First-principles data

[HISS] Ti3Au4Al (space group I4/mmm), (100) surface, 6.6 Å film: magnetic moment per atom = 0.56 μ_B/atom
[vdW-DF3-opt1] tetragonal Al2 Nb1 Ti1 (space group I-4m2), tin replacing aluminum (site 1 of 2), sublattice concentration 1/18: N(E) within ~0.4 eV of EF = 0.681 states/eV per atom